Simulation summary

BeAsH (Pmc21); DFT (r2SCAN); effective hole mass parallel to a 0.32 mₑ; hole eff. mass (b direction) 0.48 mₑ; effective mass of holes in the c direction 2.1 mₑ
Fe9O10 (P-1); r2SCAN+U; effective hole mass along a direction 45° from the a axis 6.4 mₑ
C6H14Mo2N2O8S4Zn (P21); r2SCAN+rVV10; hole eff. mass (b direction) 31 mₑ
Ca3Sn2O7 (Cmcm); DFT (r2SCAN); effective mass of holes in the c direction 1.2 mₑ; hole eff. mass (b direction) 5.1 mₑ; effective hole mass parallel to a 42 mₑ
Ag5Sc2F12 (C2/m); DFT (r2SCAN); hole mass 2° off the bc-plane normal 2.9 mₑ; m_h* perpendicular to that direction 38 mₑ
FrLiSe (P4/nmm); r2SCAN+rVV10; hole eff. mass (ab plane) 1.1 mₑ; effective mass of holes in the c direction 9.3 mₑ
BN (P63/mmc); r2SCAN+rVV10; hole eff. mass (ab plane) 0.74 mₑ; effective mass of holes in the c direction 1.5 mₑ
CaEuBr4 (P2/m); r2SCAN+rVV10; hole eff. mass (b direction) 9.8 mₑ
Cs4HfSe4 (I-42m); r2SCAN+rVV10; hole eff. mass (ab plane) 4.0 mₑ; effective mass of holes in the c direction 2.1 mₑ
ordered Mg0.2Cd0.8S (I-4); r2SCAN+rVV10; hole eff. mass (ab plane) 1.0 mₑ; effective mass of holes in the c direction 1.0 mₑ
Sr2P2Se6 (P21/c); r2SCAN+rVV10; m_h* (8° from c) 1.3 mₑ; hole mass 8° off the bc-plane normal 1.8 mₑ; hole eff. mass (b direction) 2.5 mₑ
AuInTe2 (Pccm); r2SCAN+rVV10; effective mass of holes in the c direction 0.25 mₑ; hole eff. mass (b direction) 0.91 mₑ; effective hole mass parallel to a 0.92 mₑ
Sr2TmNbO6 (Imm2); DFT (r2SCAN); effective hole mass parallel to a 1.2 mₑ; effective mass of holes in the c direction 1.4 mₑ; hole eff. mass (b direction) 7.5 mₑ
AlC4N2H4Br3 (C2/c); r2SCAN+rVV10; hole effective mass at 10° from [101] 2.8 mₑ; hole eff. mass (b direction) 6.5 mₑ; hole effective mass at 7° from [10−1] 16 mₑ
Ca6AsP2Br3 (C2/m); r2SCAN+rVV10; hole eff. mass (b direction) 1.7 mₑ; effective hole mass parallel to a 1.7 mₑ; hole effective mass perpendicular to the ab plane 3.2 mₑ
ordered SrTe0.5S0.5 (R-3m); r2SCAN+rVV10; hole eff. mass (ab plane) 0.61 mₑ; effective mass of holes in the c direction 1.3 mₑ
La3GdN4 (P1); DFT (r2SCAN); effective mass of holes in the [1−10] direction 0.34 mₑ; hole effective mass at 5° from [110] 2.0 mₑ; hole mass 5° off the ab-plane normal 2.9 mₑ
C4H8N6O2 (P21/c); r2SCAN+rVV10; hole effective mass at 19° from [10−1] 3.0 mₑ; hole mass 35° off the bc-plane normal 4.3 mₑ; hole eff. mass (b direction) 15 mₑ
Bi2MoSbO8 (Cmmm); r2SCAN+U; hole eff. mass (b direction) 0.42 mₑ; effective hole mass parallel to a 0.59 mₑ; effective mass of holes in the c direction 3.9 mₑ
GaMo4Se8 (Imm2); DFT (r2SCAN); effective hole mass parallel to a 2.8 mₑ; hole eff. mass (b direction) 5.2 mₑ; effective mass of holes in the c direction 10 mₑ
BaHfSi3O9 (P-6c2); DFT (r2SCAN); hole eff. mass (ab plane) 9.0 mₑ; effective mass of holes in the c direction 1.3 mₑ
Co2FeF6 (C2/m); r2SCAN+U; effective mass of holes in the [10−1] direction 19 mₑ; hole eff. mass (b direction) 20 mₑ
Ba2FeOsO6 (R-3m); r2SCAN+U; hole eff. mass (ab plane) 2.9 mₑ; effective mass of holes in the c direction 2.0 mₑ
CdZn4Te4S (Imm2); r2SCAN+rVV10; effective hole mass parallel to a 0.16 mₑ; effective mass of holes in the c direction 0.61 mₑ; hole eff. mass (b direction) 28 mₑ